Calculated properties

| Compound | System | Theory | Remark | In 1s binding energy shift in the initial-state approximation, relative to the In mean in the pristine film [eV] | Initial-state chemical shift of the In 1s XPS binding energy from the same atom's defect-free value [eV] |
|---|---|---|---|---|---|
| amorphous InGaZnO4 of low density (5.24 g/cm³) | In atom (bonded to 4 O; to 5 O without the defect; 2.10 Å from the defect) at an O vacancy holding one H (charge +1; as H on metal; the missing O was bonded to 1 In, 1 Ga and 1 Zn; nearest metals In at 2.1 Å, Zn at 2.4 Å, Ga at 3.3 Å, In at 3.5 Å and Zn at 3.7 Å) | DFT (r2SCAN) | not checked against measurements; a learned potential made the glass; includes a lasting rearrangement of the glass; without the cell's charged background, about 0.2 eV higher per unit of positive charge; with the core hole its sign may differ | 0.49 | 0.44 |